First-principles data

Cu (space group Fm-3m); DFT-LDA; DOS within ~0.2 eV of EF 0.304 states/eV per atom; average band velocity magnitude at EF 10.93 10⁵ m/s